Simulation summary

| formula | space group | method | energy of the lowest-lying plasmon [eV] |
|---|---|---|---|
| TbPd2Si2 | I4/mmm | DFT-r2SCAN | 15.24 |
| monoclinic TaW | C2/m, monoclinic | DFT-r2SCAN | 22.76 |